Computed values

formula	space group	system	functional	remark	result
dissociation of adsorbed MoO<sub>2</sub>Cl into adsorbed MoOCl and O on Mo(111)	-	-	r2SCAN+rVV10//rev-vdW-DF2	this method puts whole depositions too far uphill	reaction energy (each species adsorbed separately) 0.40 eV
aqueous cleavage of the Si-Si bond of SiH2-SiH2 in the ring SiH2(SiH2)5 (a cluster model of amorphous silicon) by water	-	in neat water with 3 additional explicit waters, associative route	PBE0-D3(BJ)/SMD//B3LYP-D4	this method missed its lab check; the change with temperature is unreliable	log10 of the Eyring rate per bond in s⁻¹ (80 °C, in pure water) -6.6; log10 of the Eyring rate per bond in s⁻¹ (160 °C, in pure water) -4.6
melt-quenched amorphous InGaZnO<sub>4</sub> (quench rate 3 K/ps)	-	O atom (bonded to 1 In and 1 Ga; 3.94 Å from the defect) at interstitial H (charge -1; as a hydroxyl; nearest metals Zn at 2.5 Å, Ga at 2.7 Å, Ga at 2.8 Å, Zn at 2.8 Å and In at 2.9 Å)	r2SCAN meta-GGA	such values missed their lab check; a learned potential made the glass; metals trap two of the electrons, and in HSE06 such forms are almost never as stable as charge +1; the sign means little, as η is near 1	quadrupole coupling C_Q of ¹⁷O 5.10 MHz; field-gradient asymmetry η 0.96
gas-phase ion-pair formation e⁻ + AsCl2(NEtMe) → AsCl(NEtMe)⁺ + Cl⁻ + e⁻	-	-	r2SCAN-D4//ωB97X-D3(BJ)	not checked against measurements	thermochemical threshold energy at 0 K 6.43 eV
wurtzite GaN alloyed with Ca and Hf at 8.33% and 8.33% of the cation sites, respectively	-	relaxed lattice parameters and positions (zero stress), one Ga<sub>40</sub>Ca<sub>4</sub>Hf<sub>4</sub>N<sub>48</sub> SQS, no configurational averaging	DFT (PBEsol)	not checked against measurements	electromechanical coupling kt² 3.6 %
the gas-phase dissociative electron attachment e⁻ + SnF(NH2) → SnF + NH2⁻	-	-	B2GP-PLYP-D3(BJ)//ωB97X-D3(BJ)	not checked against measurements	thermochemical threshold energy at 0 K 2.69 eV
short-circuited Mo(110)/Hf<sub>0.5</sub>Zr<sub>0.5</sub>O<sub>2</sub>(001)/Mo(110) capacitor with a polar Pca2_1 film	-	8 cation planes thick, ordered alloy, bcc Mo strained to fit the film, abrupt single-domain model, polarization counted from cubic fluorite, with Al in place of all the outermost cations and 1/2 O removed for each outermost cation at its top interface	r2SCAN+rVV10	not checked against measurements; such voltages were far off in lab checks, mostly with the wrong sign	built-in voltage (top electron barrier minus bottom, at zero displacement field) 0.40 V
gaseous cyclopentadiene (CpH)	-	C atom (bonded to 2 H and 2 C), free molecule	HSE06 ΔSCF on r2SCAN+rVV10 geometries	-	core-level C 1s binding energy (from the vacuum level, calibrated to one measured line) 290.97 eV; core-level C 1s binding-energy shift (relative to C bonded to 4 H in gaseous CH4) 0.13 eV
fluorinated (0001)-oriented alpha-phase Al<sub>2</sub>O<sub>3</sub>, fluorine areal density 15.3×10¹⁴ cm⁻²	-	reaction Al(acac)* + 2 F* → Al vacancy + AlF2(acac)(g) at a top Al atom (originally bonded to 3 O and 3 F), 1.37 nm² surface cell	r2SCAN+rVV10	not checked against measurements	desorption energy of the etch product 2.03 eV
Rh4Pb5	Fmmm	r2SCAN structure, axes a < b < c	HSE06 + Boltzmann transport with a constant mean free path	the same calculation in r2SCAN missed its lab check	apparent carrier density from the size of the mean Hall coefficient at 295 K 2.00 ×10²² cm⁻³; Hall mobility at 295 K per nm of mean free path 1.14 cm²/(V s)
unsupported 2-cation-layer (010) slab cleaved from ferroelectric o-HfO<sub>2</sub> (Pca21)	-	c-axis polarization, 2 H<sub>2</sub>O added to each side of the slab, in-plane cell area 26 Å²	PBEsol on r2SCAN+rVV10 geometries	not checked against measurements; sensitive to the arrangement of H	magnitude of the difference between its faces' vacuum levels 0.00 eV
clean TiN(100)	-	MoF6 adsorbed on a full inhibitor layer of acetic acid (bound by AcOH → C2H3O2* + ½ H2; 5.6 per nm²), 1.78 nm² supercell	transition-state theory on r2SCAN+rVV10	not checked against measurements; each molecule is taken to wait as the bound ion; the adsorbed precursor is ionized, so this holds only at about one per cell; with estimated vibrations	Arrhenius activation energy of molecular desorption (400 °C) 1.69 eV; log10 of the prefactor of molecular desorption in s⁻¹ (400 °C) 15.3; log10 of the rate constant of molecular desorption in s⁻¹ (250 °C) -1.0; log10 of the rate constant of molecular desorption in s⁻¹ (400 °C) 2.7; log10 of the rate constant of molecular desorption in s⁻¹ (550 °C) 4.9